TASK predicts that an O vacancy with added F near the interface of SiO2 on the polar faces of GaN (1.4 Å into the amorphous SiO2 from interface 2, the N face, (000-1), of GaN against SiO2) (remark: one site in one model; its depth differs with its charge; the same calculation in HSE06 missed its lab check) has a thermodynamic charge-state transition energy (+1/-1) from the valence band top of GaN of 2.80 eV.